one W atom coadsorbed with 0.25 monolayer of S on Cu(100)
functional: r²SCAN+rVV10
remark: this method missed its lab check on metal adatoms; the adatom is metastable, as it's lower once it enters or rearranges the surface; the added element's arrangement is assumed
ΔE_ads from the free atom (negative = exothermic): -4.732 eV

a shorted capacitor of wurtzite Al0.67Sc0.33N (0001) between Ti-ended TiN(111) electrodes, 8 cation planes thick, ordered alloy with zigzag chains of the rarer cation, rock-salt TiN strained to fit the film, abrupt single-domain model, with 1/3 H added for each outermost cation at its top interface, polarized toward the top interface, at the interface that the polarization points toward
functional: r²SCAN+rVV10
remark: not checked against measurements; the electrode is strained by up to 5.6%
interfacial Al–Ti contact density (Al in the film, Ti in the electrode): 21.7 per nm²
min. contact length (film Al to electrode Ti): 3.06 angstrom
mean contact distance between the film's aluminum and the electrode's titanium atoms: 3.10 angstrom

MoP [No. 187], vacancy-assisted sodium migration, substitutional on the Mo site, paired with V_Mo
functional: optB86b-vdW on r²SCAN geometries
remark: the same calculation in r2SCAN missed its lab check; a structure wasn't relaxed in its final electronic state
extrinsic diffusion activation energy (fixed vacancy concentration): 3.68 eV

In vacancy near the In-terminated InP(001)/Al2O3 interface, depth 0.2 Å into InP from interface 1 (top cation-terminated InP(001)/Al2O3 interface), bonded to 3 O and 2 P
functional: hybrid DFT (HSE06)
remark: one site in one model; the defect moves or rebonds away from this site
net spin moment of the cell at charge +1: 0.00 μ_B
shortest O-P distance across the vacancy in charge state +1: 1.55 angstrom

ligand redistribution Rh(CH3)3F3(g) + Al(CH3)3(g) → Rh(CH3)4F2(g) + Al(CH3)2F(g)
functional: ωB97X-D3(BJ)
Al–F internuclear separation for the new bond in the second-listed product: 1.67 angstrom
Mayer bond order of the new Al-F bond in the second product: 1.06
Hirshfeld (stockholder) charge on the second product's Al atom: 0.65 e

reaction of Sb(N(CH3)2)3 with BH3 in the gas phase to give SbH(N(CH3)2)2 and BH2N(CH3)2
functional: transition-state theory with Eckart tunneling on ωB97M-V//ωB97X-D3(BJ)
remark: not checked against measurements; in ωB97M-V at 300 °C it's limited by collisions, so only an upper bound; overstated, as the saddle lies below the reactants
base-10 logarithm of the high-pressure-limit probability of reaction per collision at 100 °C: 0.0
base-10 logarithm of the high-pressure-limit probability of reaction per collision at 200 °C: 0.0
base-10 logarithm of the high-pressure-limit probability of reaction per collision at 300 °C: 0.0
base-10 logarithm of the high-pressure-limit probability of reaction per collision at 400 °C: 0.0

gas-phase dissociative ionization e⁻ + Sc(NH2)(OEt)2 → Sc(OEt)2 + NH2⁺ + 2 e⁻
functional: PBE0-D3(BJ)//ωB97X-D3(BJ)
remark: not checked against measurements
0 K thermochemical limit for the reaction: 15.19 eV

InP [No. 216], ordered alloy with C substituting for 1 of 8 In atoms, neutral In7CP8 supercell, space group R3m, uniaxial tension along [111], all other stress components relaxed
functional: DFT (r2SCAN)
remark: the cell distorts with no load, and only one orientation of that was followed
lateral strain ε_lat normal to the plane containing the load axis and [1-10] at 1% longitudinal tensile strain: -0.2 %
lateral strain ε_lat normal to the plane containing the load axis and [1-10] at 2.5% longitudinal tensile strain: -0.6 %
lateral strain ε_lat normal to the plane containing the load axis and [1-10] at 5% longitudinal tensile strain: -1.0 %
lateral strain ε_lat normal to the plane containing the load axis and [1-10] at 7.5% longitudinal tensile strain: -1.4 %
lateral strain ε_lat normal to the plane containing the load axis and [1-10] at 10% longitudinal tensile strain: -1.6 %
lateral strain ε_lat normal to the plane containing the load axis and [1-10] at 12.5% longitudinal tensile strain: -1.9 %

α-cristobalite SiO2(101) with a single-silanol density of 4.9 nm⁻², band of the O-H stretch of weakly hydrogen-bonded OH bonded to Si (the higher in wavenumber of 2 such; 2 modes per cell) at the reacting site before the step O-H* + SiMe3(NMe2) → O-SiMe3* + HNMe2, lateral cell size 1.6 nm²
functional: DFT-PBEsol
mean bond length ⟨r⟩ of the stretching bonds: 0.979 angstrom

amorphous In-Zn oxide (In:Zn = 1:5), O atom (neighbours Zn at 2.02 Å (which has 5 O), Zn at 2.05 Å (5 O), In at 2.20 Å (6 O), In at 2.26 Å (5 O)), defect-free, quenched sample 2, 1 eV broadening, energy scale calibrated to ZnO's measured peak
functional: LAK with a full core hole on r²SCAN geometries
remark: not checked against measurements; a learned potential made the glass
peak absorption cross section at the oxygen K edge (1st peak out of 2): 0.96 Mb
oxygen K-edge photoabsorption cross section at peak 2 of 2: 0.77 Mb

β-Si3N4(0001) with 6.0 NH2 and 6.0 NH per nm², reaction N-H* + Sn(tBu)(NMe2)3 → N-Sn(tBu)(NMe2)2* + HNMe2 (first ligand exchange), 1.50 nm² cell
functional: transition-state theory on r²SCAN+rVV10
remark: this method missed its lab check on barriers
log10 surface reaction rate constant (s⁻¹, from the adsorbed state, 100 °C): -2.3
log10 surface reaction rate constant (s⁻¹, from the adsorbed state, 200 °C): 0.9
log10 surface reaction rate constant (s⁻¹, from the adsorbed state, 300 °C): 3.0
log10 surface reaction rate constant (s⁻¹, from the adsorbed state, 400 °C): 4.5

isolated Ti adatom at the A-type step (square microfacet) of Ag(111)
functional: transition-state theory on RPBE with r²SCAN+rVV10's prefactor
remark: the same calculation in r2SCAN+rVV10 missed its lab check on barriers; the adatom is metastable, as it's lower once it enters or rearranges the surface; only a scale, as the barrier is under 3 kT
adatom jump rate per path on the terrace at 25 °C: 4.5e+11 s⁻¹
adatom jump rate per path on the terrace at 100 °C: 6e+11 s⁻¹
adatom jump rate per path on the terrace at 250 °C: 8.2e+11 s⁻¹
adatom jump rate per path on the terrace at 400 °C: 9.7e+11 s⁻¹

OsAl [Pm-3m], Ru migration by the vacancy mechanism, on Os's site, paired with a vacancy of Os
functional: RPBE on r²SCAN geometries
remark: not checked against measurements
solute–vacancy binding energy (positive = attractive): 0.03 eV

amorphous In-Ga-Zn-O (In:Ga:Zn = 2:1:2), In atom (bonded to 6 O; 3.73 Å from the defect) at an O vacancy holding one H (charge -1; as H on metal; the missing O was bonded to 1 In, 1 Ga and 1 Zn; nearest metals Ga at 1.5 Å, Zn at 1.9 Å, In at 2.0 Å, Zn at 3.4 Å and Zn at 3.7 Å)
functional: DFT (r2SCAN)
remark: not checked against measurements; a learned potential made the glass; it may ionize in a larger cell; metals trap two of the electrons, and in HSE06 such forms are almost never as stable as charge +1; without the cell's charged background, about 0.2 eV higher per unit of positive charge; with the core hole its sign may differ
initial-state In 1s binding energy relative to the average for indium in the defect-free film: -0.05 eV
initial-state contribution to the In 1s binding energy shift, referenced to the same atom with no defect present: 0.03 eV

Sb interstitial in a-Ru70Ta30, atom relaxed after insertion at the largest voids, unweighted mean over sites
functional: RPBE on r²SCAN geometries
remark: not checked against measurements; a learned potential made the glass; other atoms move most in some hops
transition-state solution energy for the easiest hop, relative to bulk antimony: 1.95 eV

CH3OH* + F* → CH3O* + HF* on Rh(111) predosed to 9.9 F per nm², simulation cell of 1.01 nm² in the surface plane
functional: optB88-vdW//rev-vdW-DF2
remark: the same calculation in rev-vdW-DF2 missed its lab check on clean surfaces' barriers; it binds differently on the clean surface
change in transition-state energy from the clean surface, with both energies relative to the gas: 0.42 eV